Calculations on TiVGe2Si2 [F222] (on the lattice of TiTaGe2Si2) with GGA-PBEsol yield a N(E) within ~0.2 eV of E_F of 0.391 states/eV per atom.
Calculations on C₄Hf₃Zr [Pm3̄m] (on the lattice of Hf3TaC4) with GGA-PBEsol yield a N(E) within ~0.2 eV of E_F of 0.127 states/eV per atom, a VRH shear modulus G of 205.4 GPa, an E_Hill of 500.3 GPa, an elastic tensor component C11 of 635.8 GPa, an elastic tensor component C12 of 125.0 GPa and an elastic tensor component C44 of 177.5 GPa.
Calculations on AgIn [Imma] with GGA-PBE yield a N(E) within ~0.2 eV of E_F of 0.316 states/eV per atom and a mean magnitude of the group velocity on the Fermi surface of 10.68 10⁵ m/s.
With PBE+D3(BJ), we obtain for PdS₆Ta₂ [C2/m] a N(E) within ~0.2 eV of E_F of 0.140 states/eV per atom.
Calculations on A15 Nb₃Pt [Pm3̄n] (+2% uniaxial strain along [110], other dimensions held) with GGA-PBE yield a N(E) within ~0.2 eV of E_F of 1.238 states/eV per atom.
Calculations on bismuth vanadium tetraoxide (BiVO₄) [Cmmm] (on the lattice of InVO4) with GGA-PBEsol (remark: doubtful) yield a N(E) within ~0.2 eV of E_F of 0.133 states/eV per atom.
Calculations on B₂NSb [C2/m] with rev-vdW-DF2 yield a N(E) within ~0.2 eV of E_F of 0.082 states/eV per atom.
Calculations on zinc-blende iron mononitride [F4̄3m] (+1.5% biaxial strain in the (001) plane) with LDA yield a N(E) within ~0.2 eV of E_F of 0.651 states/eV per atom, a mean magnitude of the group velocity on the Fermi surface of 3.649 10⁵ m/s, an elastic strain energy of 3.108 meV atom⁻¹ and an average of the two in-plane principal stresses (tension taken as positive) of 3.793 GPa.
With r²SCAN, we obtain for CNNbTa [R3m] a N(E) within ~0.2 eV of E_F of 0.271 states/eV per atom and a mean magnitude of the group velocity on the Fermi surface of 8.105 10⁵ m/s.
Calculations on FeAg3 [Pm-3m] (on the lattice of AlAg3) with GGA-PBE yield a N(E) within ~0.2 eV of E_F of 1.440 states/eV per atom, a mean magnitude of the group velocity on the Fermi surface of 2.366 10⁵ m/s, a spin polarization ratio near the Fermi energy of -76.51 % and a maximum spin magnetic moment on a single atom of 3.028 μB.
With LDA, we obtain for WC-type NbN [P-6m2] (+1% biaxial strain in the (0001) plane, other dimensions held) a N(E) within ~0.2 eV of E_F of 0.129 states/eV per atom, an elastic strain energy of 5.501 meV atom⁻¹ and an average of the two in-plane principal stresses (tension taken as positive) of 8.191 GPa.
With GGA-PBE, we obtain for palladium monosilicide (PdSi) [P6₃/mmc] a N(E) within ~0.2 eV of E_F of 0.467 states/eV per atom, a mean magnitude of the group velocity on the Fermi surface of 6.991 10⁵ m/s, a VRH shear modulus G of 27.96 GPa, an E_Hill of 78.88 GPa, an energy difference ΔE with respect to the P213 phase of -23.01 meV atom⁻¹ and a Poisson's ratio (Hill) of 0.410.
Calculations on elemental gallium (Ga) [Cmce] with GGA-PBE yield a N(E) within ~0.2 eV of E_F of 0.216 states/eV per atom.
Calculations on MoNb [Cmmm] (-3% biaxial strain in the (001) plane) with GGA-PBE yield a N(E) within ~0.2 eV of E_F of 0.617 states/eV per atom, a mean magnitude of the group velocity on the Fermi surface of 7.550 10⁵ m/s, an elastic strain energy of 30.39 meV atom⁻¹ and an average of the two in-plane principal stresses (tension taken as positive) of -9.963 GPa.
With GGA-PBE, we obtain for Ge₄ScV [F222] (+1% biaxial strain in the (010) plane) a N(E) within ~0.2 eV of E_F of 0.468 states/eV per atom, an elastic strain energy of 2.718 meV atom⁻¹ and an average of the two in-plane principal stresses (tension taken as positive) of 2.759 GPa.
With WC, we obtain for GeNi₂Pt₂Si₃ [Pm] a N(E) within ~0.2 eV of E_F of 0.341 states/eV per atom.
With GGA-PBEsol, we obtain for As₃Cd₄Cu [P6̄m2] a N(E) within ~0.2 eV of E_F of 0.321 states/eV per atom.
With r²SCAN, we obtain for GaSiZn₂ [Fm3̄m] (at 4 GPa) (remark: doubtful: the k-mesh, or the interpolation on it, may be too coarse) a N(E) within ~0.2 eV of E_F of 0.404 states/eV per atom and a mean magnitude of the group velocity on the Fermi surface of 11.61 10⁵ m/s.
Calculations on HfZrCrN3 [Imm2] with r²SCAN (remark: doubtful) yield a N(E) within ~0.2 eV of E_F of 0.416 states/eV per atom.
With LDA, we obtain for GaGeInTe₄ [I4̄m2] a N(E) within ~0.2 eV of E_F of 0.533 states/eV per atom.
Calculations on In2Au2SbAs2P [Pmm2] with GGA-PBE yield a N(E) within ~0.2 eV of E_F of 0.406 states/eV per atom.
With RPBE+U, we obtain for Ba₂CuHgO₄ [P4/mmm] a N(E) within ~0.2 eV of E_F of 0.088 states/eV per atom.
With LDA, we obtain for CNTaZr [P3m1] (-1.5% biaxial strain in the (0001) plane) a N(E) within ~0.2 eV of E_F of 0.237 states/eV per atom and a mean magnitude of the group velocity on the Fermi surface of 5.325 10⁵ m/s.
Calculations on Heusler Co₂MnSb with r²SCAN (remark: doubtful) yield a N(E) within ~0.2 eV of E_F of 0.195 states/eV per atom and a spin polarization ratio near the Fermi energy of 99.76 %.
With GGA-PBE, we obtain for Cd₃SSe₂ [P3̄m1] (remark: doubtful) a N(E) within ~0.2 eV of E_F of 0.122 states/eV per atom.
With GGA-PBEsol, we obtain for Co₂Fe₄NiPt [Amm2] (-3.6% uniaxial strain along [100], other dimensions held) a N(E) within ~0.2 eV of E_F of 0.803 states/eV per atom, a spin polarization ratio near the Fermi energy of -50.23 %, a maximum spin magnetic moment on a single atom of 2.627 μB and a stress along the uniaxial loading direction (positive for tension) of -12.08 GPa.
Calculations on Cu₅In₃ [P6̄m2] with GGA-PBE yield a N(E) within ~0.2 eV of E_F of 0.241 states/eV per atom.
Calculations on cubic Laves phase Pd₂Sr with GGA-PBE yield a N(E) within ~0.2 eV of E_F of 0.462 states/eV per atom.
With vdW-DF-cx, we obtain for chromium(III) nitride (CrN) [P6₃/mmc] (remark: doubtful) a N(E) within ~0.2 eV of E_F of 0.707 states/eV per atom and a mean magnitude of the group velocity on the Fermi surface of 3.663 10⁵ m/s.
With r²SCAN, we obtain for AlCl₂Pd₃Ti₂ [I4̄m2] a N(E) within ~0.2 eV of E_F of 0.519 states/eV per atom.
Calculations on Hf₂N₂OTi [I4/mmm] with GGA-PBEsol yield a N(E) within ~0.2 eV of E_F of 0.461 states/eV per atom.
Calculations on Cu₆GaPt [P4/mmm] (-3% biaxial strain in the (110) plane, other dimensions held) with GGA-PBE yield a N(E) within ~0.2 eV of E_F of 0.345 states/eV per atom, an elastic strain energy of 26.51 meV atom⁻¹ and an average of the two in-plane principal stresses (tension taken as positive) of -11.64 GPa.